First-principles data

monoclinic La$_4$VP$_2$Se (space group P2/m) | DFT-LDA (remark: not the ground state) | net magnetization 0.49 Bohr magnetons per atom
tetragonal Co$_4$Fe$_3$Ni (space group P$\bar{4}$m2), external pressure of 6 GPa | DFT (PBEsol) | volume per atom 10.4 A^3/atom
rhombohedral Sc$_3$Ag$_3$VS$_8$ (space group R$\bar{3}$m), in the Sc$_3$Ag$_3$VSe$_8$ lattice | DFT (PBEsol) | nearest-neighbor distance averaged over all atoms 2.580 Å | average first-shell bond length around the S site 2.703 Å
tetragonal TaPd$_2$In (space group P4/mmm) | HSE12s | lowest ω$_{opt}$(Γ) (< 0 if imaginary) 67.80 cm⁻¹